Computed values

| Formula | Symmetry | System | Functional | Closest scandium–selenium distance, charge state +1 [Å] | Displacement of Sc from the lattice site in charge state +1 [Å] |
|---|---|---|---|---|---|
| wurtzite CdSe | P63mc | Sc on Cd's site | DD-RSH-CAM | 2.57 | 0.02 |